{"formula": "Cs2Nb5O8", "sg": "P4/mmm, No. 123", "xc": "DFT-r2SCAN", "density ρ [g/cc]": 6.13, "E_hull (compound itself excluded from the hull) [meV/atom]": 105, "E_coh per atom [eV atom⁻¹]": 6.06, "total DOS at the Fermi energy [per eV per atom]": 0.21}